DFT results

Crystal; Space group; System; Method; Remark; Total net spin on nitrogen atoms [electrons]; Total net spin on silicon atoms [electrons]
β-Si3N4; P63/m; vacancy of N, charge +2, spin 1/2, on the N site with 3 Si at a mean 1.73 Å, about Cs symmetry; r²SCAN on HSE06 geometries; this charge is never the stable one; 0.36; 0.64